Computed values

In3Sn2 [Immm] / DFT-r2SCAN / formation energy per atom: 0.09 eV/atom
YPd2B [P6222] / DFT-r2SCAN / formation energy per atom: -0.75 eV/atom
SrTiIr [P4/nmm] / DFT-r2SCAN / formation energy per atom: -0.58 eV/atom
Ti3V3Ir2 [Pmm2] / DFT-r2SCAN / formation energy per atom: -0.58 eV/atom
NbW7 [P4/mmm] / DFT-r2SCAN / formation energy per atom: -0.04 eV/atom
Co2PdSe4 [Fd-3m] / DFT-r2SCAN / formation energy per atom: -0.34 eV/atom
Y8Si3Te3Se [R-3m] / r2SCAN+rVV10 / formation energy per atom: -1.30 eV/atom
LaNiRu2Ga4 [R-3m] / DFT-r2SCAN / formation energy per atom: -0.45 eV/atom
La3Ag2Zn7 [R-3m] / DFT-r2SCAN / formation energy per atom: -0.30 eV/atom
disodium hexafluoroiridate [P42/mnm] / DFT-r2SCAN / formation energy per atom: -2.35 eV/atom
C11H11NO4S [P-1] / r2SCAN+rVV10 / formation energy per atom: -0.27 eV/atom
Tl3LaY2S6 [C2/m] / r2SCAN+rVV10 / formation energy per atom: -1.73 eV/atom
Dy2Ru3Ge5 [Ibam] / DFT-r2SCAN / formation energy per atom: -0.69 eV/atom
Rb3Eu(BO3)2 [Pnnm] / DFT-r2SCAN / formation energy per atom: -2.50 eV/atom
V2Cr2Al [C2/m] / DFT-r2SCAN / formation energy per atom: -0.07 eV/atom
Ti3Pd4In [Pmma] / DFT-r2SCAN / formation energy per atom: -0.55 eV/atom